DFT results

PBEsol gives a nanosheet of Ge4H (F-terminated in place of the outermost H) an electron affinity of 6.76 eV.